Computed values

[r2SCAN ΔSCF on r2SCAN+rVV10 geometries] a-Al₂O₃ (7.2 OH/nm²), C atom (in C2H6Al; bonded to 3 H and Al; one of 2 alike) of the adsorbed product of the step O-H* + AlMe3 → O-AlMe2* + CH4, coverage 0.90 per nm² (remark: its lab check passed, but had no case like this; one small patch, and a learned potential made the glass; the surface is metastable, as it has a lower form; the product may have lower forms): BE(C 1s) relative to E_vac of the surface prior to adsorption (single-line experimental calibration) = 288.67 eV
[LAK on r2SCAN geometries] amorphous In-Ga-Zn oxide (In:Ga:Zn = 5:1:3), Zn atom (bonded to 4 O; 3.65 Å from the defect) at an O vacancy (charge +2; the missing O was bonded to 1 In, 1 Ga and 1 Zn; nearest metals Ga at 1.8 Å, Zn at 2.1 Å, In at 2.4 Å, Zn at 3.3 Å and In at 3.4 Å) (remark: such values missed their lab check; a learned potential made the glass): C_Q(⁶⁷Zn) = -29.9 MHz